H-transfer step from adsorbed NH2NH to the Rh(111) surface, NH2NH* → NHNH* + H* by harmonic transition-state theory on RPBE//rev-vdW-DF2 → log10(kf/s⁻¹) at 200 °C 3.9, log10(kf/s⁻¹) at 300 °C 5.5, log10(kf/s⁻¹) at 400 °C 6.7, log10 of the reverse rate constant in s⁻¹ at 300 °C, per site at unit coverages 6.0
the reaction CH3C(O)2CHC(CH3)O* → CH3C(CH)O* + CH3C(O)O* on Ni(111) by harmonic transition-state theory on rev-vdW-DF2 (remark: this method missed its lab check on barriers) → log10(kf/s⁻¹) at 200 °C 11.2, log10(kf/s⁻¹) at 300 °C 11.6, log10(kf/s⁻¹) at 400 °C 11.9, log10 of the reverse rate constant in s⁻¹ at 300 °C, per site at unit coverages -1.5
C2H6* → 2 CH3* on Ru(10-15) by harmonic transition-state theory on optB88-vdW//rev-vdW-DF2 (remark: the same calculation in rev-vdW-DF2 missed its lab check on barriers) → log10(kf/s⁻¹) at 200 °C -2.1, log10(kf/s⁻¹) at 300 °C 0.5, log10(kf/s⁻¹) at 400 °C 2.4, log10 of the reverse rate constant in s⁻¹ at 300 °C, per site at unit coverages -4.6, reactive sticking coefficient at 300 °C (log10) -10.0
reaction Mo(N(CH3)2)4* + O* → Mo(CH3NCH2)(N(CH3)2)3* + OH* on Mo(321) by harmonic transition-state theory on optB88-vdW//rev-vdW-DF2 (remark: the same calculation in rev-vdW-DF2 missed its lab check on barriers) → log10 of the forward rate coefficient in s⁻¹ per surface site at 200 °C, for unit coverages of the reactants 4.4, log10 of the forward rate coefficient in s⁻¹ per surface site at 300 °C, for unit coverages of the reactants 6.1, log10 of the forward rate coefficient in s⁻¹ per surface site at 400 °C, for unit coverages of the reactants 7.2, log10 of the reverse rate constant in s⁻¹ at 300 °C, per site at unit coverages 5.1
the reaction CH2CCHCH* + O* → CH2CCHC* + OH* on Ir(111) by harmonic transition-state theory on RPBE//rev-vdW-DF2 → log10 of the forward rate coefficient in s⁻¹ per surface site at 200 °C, for unit coverages of the reactants -0.1, log10 of the forward rate coefficient in s⁻¹ per surface site at 300 °C, for unit coverages of the reactants 2.2, log10 of the forward rate coefficient in s⁻¹ per surface site at 400 °C, for unit coverages of the reactants 3.8, log10 of the reverse rate constant in s⁻¹ at 300 °C, per site at unit coverages 4.2
Cl-transfer step from adsorbed SiCl2(CH3)2 to the W(110) surface, SiCl2(CH3)2* → SiCl(CH3)2* + Cl* by harmonic transition-state theory on optB88-vdW//rev-vdW-DF2 (remark: the same calculation in rev-vdW-DF2 missed its lab check on barriers) → log10(kf/s⁻¹) at 200 °C 7.3, log10(kf/s⁻¹) at 300 °C 8.1, log10(kf/s⁻¹) at 400 °C 8.8, log10 of the reverse rate constant in s⁻¹ at 300 °C, per site at unit coverages -6.4, reactive sticking coefficient at 300 °C (log10) -2.1
the reaction SiHF* → SiF* + H* on Si-terminated TaSi2(10-12) by harmonic transition-state theory on rev-vdW-DF2 (remark: this method missed its lab check on barriers; the surface itself rearranges) → log10(kf/s⁻¹) at 200 °C 12.3, log10(kf/s⁻¹) at 300 °C 12.4, log10(kf/s⁻¹) at 400 °C 12.5
the reaction Al(C2H5)3* → Al(C2H5)2* + C2H5* on Al/Ni-terminated NiAl(110) precovered with 1.8 (Cp) per nm², 1.64 nm² cell by harmonic transition-state theory on optB88-vdW//rev-vdW-DF2 (remark: the same calculation in rev-vdW-DF2 missed its lab check on clean surfaces' barriers; only an estimate, as no saddle converged; may be too fast, as any rise to the separated fragments isn't counted) → log10(kf/s⁻¹) at 200 °C 10.8, log10(kf/s⁻¹) at 300 °C 11.1, log10(kf/s⁻¹) at 400 °C 11.3, log10 of the reactive sticking coefficient at 300 °C, neglecting site blocking by the layer 0.0
H transfer from adsorbed SiH3Cl to the Si/Ti-terminated C54-TiSi2(131) surface (unit cell with a < b < c) to give SiH2Cl* and H* by harmonic transition-state theory on RPBE//rev-vdW-DF2 (remark: it probably has a faster way to split) → log10(kf/s⁻¹) at 200 °C 13.0, log10(kf/s⁻¹) at 300 °C 13.1, log10(kf/s⁻¹) at 400 °C 13.1, log10 of the reverse rate constant in s⁻¹ at 300 °C, per site at unit coverages 9.9, reactive sticking coefficient at 300 °C (log10) 0.0
reaction SiF4(a) → SiF3(a) + F(a) on IrSi(011), Si termination, b < a < c axis convention by harmonic transition-state theory on RPBE//rev-vdW-DF2 (remark: the reactant is unbound in this method, so this means little) → log10(kf/s⁻¹) at 200 °C 2.3, log10(kf/s⁻¹) at 300 °C 3.9, log10(kf/s⁻¹) at 400 °C 5.1
the reaction CH3NH* → CH3N* + H* on Si-terminated tetragonal WSi2(112) by harmonic transition-state theory on RPBE//rev-vdW-DF2 (remark: the surface itself rearranges) → log10(kf/s⁻¹) at 200 °C -6.6, log10(kf/s⁻¹) at 300 °C -3.4, log10(kf/s⁻¹) at 400 °C -1.1, log10 of the reverse rate constant in s⁻¹ at 300 °C, per site at unit coverages -1.0
CH3N* → CH2N* + H* on the Mo/N-terminated β-Mo2N(001) surface by harmonic transition-state theory on RPBE//rev-vdW-DF2 → log10(kf/s⁻¹) at 200 °C 6.7, log10(kf/s⁻¹) at 300 °C 7.6, log10(kf/s⁻¹) at 400 °C 8.2, log10 of the reverse rate constant in s⁻¹ at 300 °C, per site at unit coverages 7.2
SiH2I(ads) → SiHI(ads) + H(ads) on Si-terminated Mo3Si(110) by harmonic transition-state theory on optB88-vdW//rev-vdW-DF2 (remark: the same calculation in rev-vdW-DF2 missed its lab check on barriers) → log10(kf/s⁻¹) at 200 °C 9.5, log10(kf/s⁻¹) at 300 °C 10.1, log10(kf/s⁻¹) at 400 °C 10.5, log10 of the reverse rate constant in s⁻¹ at 300 °C, per site at unit coverages 11.2
dissociation of adsorbed Al(C2H5)3 into adsorbed Al(C2H5)2 and C2H5 on the Al-terminated Al3Ta(110) surface by harmonic transition-state theory on r2SCAN+rVV10//rev-vdW-DF2 (remark: the same calculation in rev-vdW-DF2 missed its lab check on barriers; it probably has a faster way to split; an earlier saddle may be higher) → log10(kf/s⁻¹) at 200 °C 11.8, log10(kf/s⁻¹) at 300 °C 12.2, log10(kf/s⁻¹) at 400 °C 12.3, log10 of the reverse rate constant in s⁻¹ at 300 °C, per site at unit coverages 12.9, reactive sticking coefficient at 300 °C (log10) 0.0
splitting of chemisorbed SiCl4 into adsorbed SiCl3 and a chlorine adatom on Si-terminated MoSi2(112) with the tetragonal structure by harmonic transition-state theory on RPBE//rev-vdW-DF2 (remark: the reactant is unbound in this method, so this means little) → log10(kf/s⁻¹) at 200 °C 0.7, log10(kf/s⁻¹) at 300 °C 2.7, log10(kf/s⁻¹) at 400 °C 4.2
the reaction COH* → CO* + H* on Al-terminated RuAl(100) by harmonic transition-state theory on rev-vdW-DF2 (remark: this method missed its lab check on barriers) → log10(kf/s⁻¹) at 200 °C 5.3, log10(kf/s⁻¹) at 300 °C 6.6, log10(kf/s⁻¹) at 400 °C 7.5, log10 of the reverse rate constant in s⁻¹ at 300 °C, per site at unit coverages -3.6
reaction Ta((CH3)3CNH)(NH2)* → Ta((CH3)3CNH2)(NH)* on N-terminated ε-TaN(10-11) by harmonic transition-state theory on RPBE//rev-vdW-DF2 → log10(kf/s⁻¹) at 200 °C -1.2, log10(kf/s⁻¹) at 300 °C 1.4, log10(kf/s⁻¹) at 400 °C 3.3, log10 of the reverse rate constant in s⁻¹ at 300 °C 2.6
Cl loss from cyclo[CH(SiCl2)CHCHCHCH]* to the surface, giving cyclo[CH(SiCl)CHCHCHCH]* + Cl*, on Ni/Si-terminated NiSi(111) by harmonic transition-state theory on optB88-vdW//rev-vdW-DF2 (remark: the same calculation in rev-vdW-DF2 missed its lab check on barriers) → log10(kf/s⁻¹) at 200 °C 12.7, log10(kf/s⁻¹) at 300 °C 12.9, log10(kf/s⁻¹) at 400 °C 13.0, log10 of the reverse rate constant in s⁻¹ at 300 °C, per site at unit coverages 10.5
reaction cyclo[CH2CHCHCHCHCH]* → C6H6* + H* on Al-terminated Al3Ti(110) by harmonic transition-state theory on RPBE//rev-vdW-DF2 → log10(kf/s⁻¹) at 200 °C 6.1, log10(kf/s⁻¹) at 300 °C 7.5, log10(kf/s⁻¹) at 400 °C 8.5, log10 of the reverse rate constant in s⁻¹ at 300 °C, per site at unit coverages 1.7